r²SCAN gives the (001) surface of SrIrIn2 [Cmcm] (16.1 Å film) a work function of 3.79 eV.
r²SCAN+rVV10 gives Sn substituting for Nb in NbAsO5 [P4/n] (1 in 4) a net spin moment of the cell of 1 μB and a largest spin moment on one atom of 0.744 μB.